BrGaS [Pmn2$_{1}$, No. 31], freestanding sheet, thickness 1 layer
functional: HISS+SOC
calculated band gap: 4.2 eV

La$_{4}$Y$_{6}$Pd$_{3}$Pt intermetallic [P1, No. 1]
functional: r2SCAN
density of states within about 0.4 eV of the Fermi level: 1.131 states/eV per atom
energy of mixing from La2Y3Pt2 and La2Y3Pd2 in the C2/m structure: -0.416 meV/atom

SrCa2LaRu [P4/mmm], neutral La-on-Ru antisite, 30-atom cell, from the pure elements
functional: PET-OMAD-S (machine-learned potential)
formation energy: 2.0 eV

tantalum gallium carbide Ta$_{4}$GaC$_{3}$ [P6$_{3}$/mmc, No. 194]
functional: LDA
density of states within about 0.4 eV of the Fermi level: 0.297 states/eV per atom

Nb2CuAl3 [R-3m], neutral Cu-on-Al antisite, 24-atom cell, from the pure elements
functional: PBEsol
formation energy: 0.8 eV

Cd$_{4}$S$_{4}$TeZn [Imm2, No. 44]
functional: PET-OMat-S (machine-learned potential)
lowest optical phonon at the zone centre (negative if imaginary): 26.40 cm⁻¹

gamma-CuMoO$_{4}$ [P$\bar{1}$, No. 2], substitutional In on the Cu site (site 2 of 3), 1 out of 6
functional: mBEEF
net spin moment of the cell: 4 μB
largest spin moment on one atom: 0.624 μB

A15 Mo3Pt [Pm-3n], Sn substituting for Pt, 1 in 8
functional: GAM
density of states within about 0.4 eV of the Fermi level: 0.959 states/eV per atom

Sc$_{3}$Zn$_{2}$In intermetallic [P4/mmm, No. 123], (101) surface plane, 9.5 Å slab
functional: LDA
density of states within about 0.2 eV of the Fermi level: 1.117 states/eV per atom

Fe$_{8}$Zn intermetallic [I4/mmm, No. 139]
functional: r2SCAN
density of states within about 0.2 eV of the Fermi level: 0.626 states/eV per atom
spin polarisation near the Fermi level: -50.57 %
largest spin moment on one atom: 2.804 μB

SrRh2Sn2 [I4/mmm], (100) surface, 6.6 Å film
functional: r2SCAN
surface energy: 1.2 J/m²

Mg$_{7}$In$_{2}$Ga$_{2}$ intermetallic [C2/m, No. 12]
functional: r2SCAN
lattice constant a: 6.935 Å
lattice constant b: 8.510 Å
lattice constant c: 8.513 Å

BrI$_{2}$NbO [C2, No. 5], neutral Br-site vacancy, vs. pure elements, 30 atoms/cell
functional: r²SCAN+D3(BJ)
formation energy: 2.7 eV

FrInO2 [I-42d], (110) surface, 11.2 Å film
functional: r2SCAN
electron affinity: 2.8 eV

LuWO4 [P2/c], (010) surface, 5.5 Å film
functional: HSE06
calculated band gap: 0.0 eV

AlCuSeTe [I2$_{1}$2$_{1}$2$_{1}$, No. 24], neutral Cu-site vacancy, vs. pure elements, 32 atoms/cell
functional: LDA
remark: doubtful: it includes the strain energy of another functional's geometry
formation energy: 0.2 eV